Computed values

the aqueous equilibrium CH3N5 ⇌ CH2N5⁻ + H⁺, ligand, in any protonation state: 5-aminotetrazolate by PBE0-D3(BJ)/SMD//B3LYP-D4 with no outer waters and a literature proton hydration energy (remark: the same calculation in ωB97M-V/SMD missed its lab check; the method's mean absolute error on like measurements is 3.8 log units) → acid ionization constant (pK_a) at 25 °C 10.7
solution-phase ionization [TeOF5]⁻ + H2O ⇄ [TeOF5(OH)]²⁻ + H⁺ (solvent: water) by r2SCAN-D4/SMD//B3LYP-D4 with no outer waters and a literature proton hydration energy (remark: the same calculation in ωB97M-V/SMD missed its lab check; the method's mean absolute error on like measurements is 4.0 log units) → acid ionization constant (pK_a) at 25 °C 15.9
reaction [CrF2(H2O)4]⁺(aq) ⇌ [CrF2(OH)(H2O)3](aq) + H⁺(aq) by ωB97M-V/SMD//B3LYP-D4 with 12 explicit outer waters (remark: this method missed its lab check; the method's mean absolute error on like measurements is 1.6 log units) → acid ionization constant (pK_a) at 25 °C 3.0, ΔG°_rxn(25 °C) 17.1 kJ mol⁻¹
acid–base equilibrium [Ni(H2O)6]²⁺ ⇌ H⁺ + [Ni(OH)(H2O)5]⁺ in aqueous medium by PBE0-D3(BJ)/SMD//B3LYP-D4 with no outer waters and a literature proton hydration energy (remark: the same calculation in ωB97M-V/SMD missed its lab check; the method's mean absolute error on like measurements is 4.1 log units) → acid ionization constant (pK_a) at 25 °C 10.7
loss of H⁺ from the neutral complex [Hf(HO2)(OH)3(H2O)2] to give [Hf(O2)(OH)3(H2O)2]⁻ in water, ligand, in any protonation state: peroxide by ωB97M-V/SMD//B3LYP-D4 with 12 explicit outer waters (remark: this method missed its lab check; the method's mean absolute error on like measurements is 1.6 log units) → acid ionization constant (pK_a) at 25 °C 5.9, ΔG°_rxn(25 °C) 33.6 kJ mol⁻¹
Ge(OH)4(aq) + H2O = Ge(OH)5⁻ + H⁺ by ωB97M-V/SMD//B3LYP-D4 with 12 explicit outer waters plus a DLPNO-CCSD(T) correction found without them (remark: the same calculation in ωB97M-V/SMD missed its lab check; the method's mean absolute error on like measurements is 1.9 log units) → acid ionization constant (pK_a) at 25 °C 10.8
acid ionization reaction C2HO4⁻(aq) ⇌ H⁺(aq) + C2O4²⁻(aq), ligand, in any protonation state: oxalate by ωB97M-V/SMD//B3LYP-D4 with no outer waters and a literature proton hydration energy (remark: this method missed its lab check; the method's mean absolute error on like measurements is 3.0 log units) → acid ionization constant (pK_a) at 25 °C 7.6, ΔG°_rxn(25 °C) 43.6 kJ mol⁻¹
the aqueous equilibrium [Ir(OH)(H2O)5]²⁺ ⇌ [Ir(OH)2(H2O)4]⁺ + H⁺ by DLPNO-CCSD(T)/CBS//B3LYP-D4 plus ωB97M-V/SMD solvation with no outer waters and a literature proton hydration energy (remark: the same calculation in ωB97M-V/SMD missed its lab check; the method's mean absolute error on like measurements is 4.4 log units) → acid ionization constant (pK_a) at 25 °C 1.7
loss of H⁺ from the neutral complex [ZrCl2(OH)2(H2O)2] to give [ZrCl2(OH)3(H2O)]⁻ in water by ωB97M-V/SMD//B3LYP-D4 with 12 explicit outer waters (remark: this method missed its lab check; the method's mean absolute error on like measurements is 1.6 log units) → acid ionization constant (pK_a) at 25 °C 3.1, ΔG°_rxn(25 °C) 17.6 kJ mol⁻¹
acid–base equilibrium [Ru(C3H4N2)(H2O)5]²⁺ ⇌ H⁺ + [Ru(C3H4N2)(OH)(H2O)4]⁺ in aqueous medium, ligand, in any protonation state: imidazole by ωB97M-V/C-PCM//B3LYP-D4 with no outer waters and a literature proton hydration energy (remark: the same calculation in ωB97M-V/SMD missed its lab check) → acid ionization constant (pK_a) at 25 °C 8.6
aqueous equilibrium [Ce(NH3)(H2O)8]⁴⁺ ⇌ [Ce(NH3)(OH)(H2O)7]³⁺ + H⁺ by ωB97M-V/SMD//B3LYP-D4 with 12 explicit outer waters (remark: this method missed its lab check; the method's mean absolute error on like measurements is 1.6 log units) → acid ionization constant (pK_a) at 25 °C -1.9, ΔG°_rxn(25 °C) -10.7 kJ mol⁻¹
reaction [Ru(C2H7O7P2)(H2O)5]²⁺ ⇌ [Ru(C2H6O7P2)(H2O)4]⁺ + H2O + H⁺ in aqueous solution, ligand, in any protonation state: 1-hydroxyethane-1,1-diphosphonate by ωB97M-V/C-PCM//B3LYP-D4 with no outer waters and a literature proton hydration energy (remark: the same calculation in ωB97M-V/SMD missed its lab check) → acid ionization constant (pK_a) at 25 °C -12.3
the aqueous equilibrium [Bi(NH3)2(H2O)6]³⁺ ⇌ [Bi(NH3)2(OH)(H2O)3]²⁺ + 2 H2O + H⁺ by r2SCAN-D4/SMD//B3LYP-D4 with no outer waters and a literature proton hydration energy (remark: the same calculation in ωB97M-V/SMD missed its lab check; the method's mean absolute error on like measurements is 4.0 log units) → acid ionization constant (pK_a) at 25 °C -2.3
the aqueous equilibrium [MoO2Cl(OH)(H2O)2] ⇌ [MoO3Cl]⁻ + 2 H2O + H⁺ by ωB97M-V/C-PCM//B3LYP-D4 with no outer waters and a literature proton hydration energy (remark: the same calculation in ωB97M-V/SMD missed its lab check) → acid ionization constant (pK_a) at 25 °C -3.2
the aqueous equilibrium [Cr(C3H4N2)(H2O)5]³⁺ ⇌ [Cr(C3H4N2)(OH)(H2O)4]²⁺ + H⁺, ligand, in any protonation state: imidazole by ωB97M-V/SMD//B3LYP-D4 with 12 explicit outer waters (remark: this method missed its lab check; the method's mean absolute error on like measurements is 1.6 log units) → acid ionization constant (pK_a) at 25 °C 4.0, ΔG°_rxn(25 °C) 22.8 kJ mol⁻¹
acid–base equilibrium [Ni(NH3)(H2O)5]²⁺ ⇌ H⁺ + [Ni(NH3)(OH)(H2O)4]⁺ in aqueous medium by ωB97M-V/C-PCM//B3LYP-D4 with no outer waters and a literature proton hydration energy (remark: the same calculation in ωB97M-V/SMD missed its lab check) → acid ionization constant (pK_a) at 25 °C 10.5